Calculated properties

EuPd2Pt2Ag (Imm2) / r²SCAN / bulk modulus: 141 GPa